Within LAK + Boltzmann transport with a constant mean free path, B19 WIr (Pmma) (r2SCAN structure, axes b < a < c) (remark: the same calculation in r2SCAN missed its lab check) is found to have an ordinary weak-field Hall coefficient at 295 K (negative if electron-like) (field along a) of 1.83 ×10⁻¹⁰ m³/C, an ordinary weak-field Hall coefficient at 295 K (negative if electron-like) (field along b) of 1.76 ×10⁻¹⁰ m³/C, an ordinary weak-field Hall coefficient at 295 K (negative if electron-like) (field along c) of 0.555 ×10⁻¹⁰ m³/C and an ordinary weak-field Hall coefficient at 295 K (negative if electron-like) (averaged over directions) of 1.38 ×10⁻¹⁰ m³/C.
CH3Cl adsorbed on α-cristobalite SiO2(101) with 4.9 single silanols per nm² (coverage 0.61 per nm², intact) was studied in r2SCAN+rVV10, where its shortest hydrogen bond (O-H···Cl, from the surface's H to the acceptor) equals 2.19 Å, its largest change in C-Cl bond length on adsorption equals 0.012 Å and its largest change in C-H bond length on adsorption equals 0.002 Å.
the gas-phase dissociative ionization e⁻ + Nb(NtBu)(OH)2 → Nb(NtBu)(OH) + OH⁺ + 2 e⁻ was studied in PBE0-D3(BJ)//ωB97X-D3(BJ) (remark: not checked against measurements; a ground state's spin is unsure), where its thermochemical threshold energy at 0 K equals 18.17 eV.
A Zn atom (bonded to 4 O at 1.98 to 2.12 Å) in amorphous mixed oxide of indium, gallium and zinc in the atomic proportions 1:3:2 (defect-free, quenched sample 2) was studied in HSE06 on r2SCAN geometries (remark: such values missed their lab check; a learned potential made the glass), where its quadrupole coupling C_Q of ⁶⁷Zn equals -21.0 MHz.
Within r2SCAN, the shifted antiphase boundary on (110) in CdTe (F-43m) (after sliding sideways from the ideal structure) is found to have an expansion normal to the fault of 0.322 Å.
La/Ta co-doped tetragonal ZrO$_{2}$ (P42/nmc) with 12.5% La and 12.5% Ta on the cation sites (stress-free, one quasi-random Zr24La4Ta4O64 cell) was studied in r2SCAN (remark: not checked against measurements; the tetragonal cell is distorted, and is tetragonal only on average), where its mean optical permittivity equals 5.02.
Within r2SCAN+rVV10, t-HfO$_{2}$:Gd (P42/nmc) with 6.25% Gd on the cation sublattice and 1.56% charge-compensating V_O on the O sublattice (stress-free, one quasi-random Hf30Gd2O63 cell) (remark: the cell is held, and may deform if free) is found to have an effective polar phonon frequency of 149 cm-1.
Within transition-state theory on optB88-vdW//r2SCAN+rVV10, the reaction [C6H6N]* + Hf(OtBu)4 → OtBu* + [C6H6N]Hf(OtBu)3 (Hf(OtBu)4 = tetrakis(tert-butoxo)hafnium) at a full inhibitor layer of aniline (bound by aniline + OH* → C6H6N* + H2O; 4.2 per nm²), less one molecule per cell, on a-HfO$_{2}$ (6.7 OH/nm²) (1.19 nm² cell, gas at 10 Pa) (remark: not checked against measurements; an unconfirmed saddle; crowded by its periodic images; one patch of a glass that a learned potential made; with estimated vibrations) is found to have a log10 of the net rate per site in s⁻¹, ignoring competing reactions (150 °C) of -11.5, a log10 of the net rate per site in s⁻¹, ignoring competing reactions (250 °C) of -10.3 and a log10 of the net rate per site in s⁻¹, ignoring competing reactions (350 °C) of -9.6.
Within r2SCAN+rVV10, a slab model of the orthorhombic Pca21 ZrO$_{2}$ (001) surface (free-standing, 8 cation layers) (polar axis c, bare, faces named by its polarization as cut) (remark: not checked against measurements; the film left that phase as it relaxed, and what it became depends on the search; the k-mesh can miss a band edge) is found to have an ionisation energy (polarization's positive face) of 7.36 eV, an ionisation energy (polarization's negative face) of 7.40 eV, an electron affinity (polarization's positive face) of 3.44 eV, an electron affinity (polarization's negative face) of 3.48 eV and a calculated band gap (counting any surface states) of 3.92 eV.
The reaction MoF6 → MoF5* + F* (with one of the surface's OH pulled off it and onto the Mo, so that the unit has no bond to the surface) on a-MoO$_{3}$ with 4.1 OH/nm² (Mo native oxide model) (1.46 nm² cell) was studied in rev-vdW-DF2//r2SCAN+rVV10 (remark: not checked against measurements; a product has no bond to the surface, and might desorb; one patch of a glass that a learned potential made), where its reaction energy (from the separated reactants to the adsorbed products) equals -0.49 eV.
Within r2SCAN, a vacancy on the Re sublattice (V$_{Re}$) in AlRe$_{2}$ (No. 139) is found to have a relaxation volume (96-site supercell) of -3.0 Å³.
Within rev-vdW-DF2//r2SCAN+rVV10, pyridine adsorbed on hydroxylated anatase TiO2(001), with 4.7 terminal OH per nm² (coverage 0.78 per nm², intact) (remark: not checked against measurements; the real surface's reconstruction is left out) is found to have an adsorption energy (negative if bound) of -0.86 eV.